Calculated properties

With r2SCAN+D3, we obtain for a-Ga₁₀Ge₃₂Se₃₇.₇Te₂₀.₃ (remark: a learned potential made the glass) a calculated energy gap excluding band tails of 1.244 eV.